First-principles data

1. MnGeSe₃ in R3̄: r²SCAN+rVV10 worst-axis ρ0λ 47.9 ×10⁻¹⁶ Ω m², degree of spin polarization of the current 100 %
2. YCa₈ in I4/mmm: r2SCAN shear modulus 8.9 GPa, Young's modulus 23.3 GPa, negative ratio of transverse to axial strain 0.30, theoretical density 1.81 g/cc, bulk modulus of elasticity 19.8 GPa, universal anisotropy index A^U 4.3
3. Dy₂RbCl₇ in Pnma: r²SCAN+rVV10 shifted to the HSE06 gap refractive index in the long-wavelength limit 1.77, optical permittivity ε_opt 3.12, real refractive index (589 nm) 1.79, Δn(λ → ∞) 0.034, optical birefringence at 589 nm 0.037, constringence 42
4. Al₂AuTi₅ in I4/mmm: r2SCAN worst-axis ρ0λ 69.3 ×10⁻¹⁶ Ω m²